{"compound": "CaMg3(CO3)4(11-23) surface", "space_group": "R32, No. 155", "system": "top layer O, then 2 O, O and Ca, from the bulk band edges", "method": "r²SCAN", "E_vac − E_CBM [eV]": 1.26}
{"compound": "Ga0.75Fe0.25P", "space_group": "F-43m", "system": "random alloy", "method": "r²SCAN", "mean magnitude of ms(Fe) inside atomic spheres [μ_B]": 3.31}
{"compound": "Cu2MgSiS4", "space_group": "I-42m", "system": "Si on Mg's site, in the growth that favours it most", "method": "r²SCAN with HSE06 band edges", "defect formation energy ΔHD,q (q = +2, EF = EV) [eV]": 0.49, "defect formation energy ΔHD,q (q = +1, EF = EV) [eV]": 1.46, "defect formation energy ΔHD,q (q = 0, EF = EV) [eV]": 2.62, "defect formation energy ΔHD,q (q = -1, EF = EV) [eV]": 4.96, "defect formation energy ΔHD,q (q = -2, EF = EV) [eV]": 7.55}
{"compound": "rhombohedral LaAlO3", "space_group": "R-3c, No. 167", "system": "Cl_{i} diffusion, -1 charge state", "method": "r²SCAN", "remark": "The lowest form's or the saddle's largest moves, in the smaller cell and then in HSE06, add up to over 0.8 Å, so HSE06's value is less sure", "migration barrier in all three dimensions [eV]": 1.05}
{"compound": "FeOBr", "space_group": "Pmmn", "method": "r²SCAN+U+rVV10", "nearest-neighbour bond length d(Fe–O) [Å]": 1.96, "nearest-neighbour bond length d(Fe–Br) [Å]": 2.53}
{"compound": "Li2W2O7", "space_group": "P-1, No. 2", "system": "H interstitial", "method": "r²SCAN with HSE06 band edges", "zero-phonon line for hole capture in charge state 0 [eV]": 3.75, "dFC (hole capture, initial charge state 0) [eV]": 1.27, "Eem (radiative h⁺ capture, initial charge 0) [eV]": 2.48, "emission FWHM at 300 K for hole capture in charge state 0 [eV]": 0.75}
{"compound": "Bi7Nb3O18", "space_group": "P1", "system": "self-trapped hole", "method": "r²SCAN", "trapping energy E_trap [eV]": 0.53, "trap level above the valence band edge [eV]": 1.28, "energy cost of the lattice distortion [eV]": 0.75}
{"compound": "BaNd2NiO5(0 1 1) surface", "space_group": "Immm, No. 71", "system": "top layer a half-occupied layer of Ba, then O", "method": "r²SCAN+U", "remark": "4f moments left out", "local magnetic moment of the topmost Ni atoms [μ_B]": 1.60}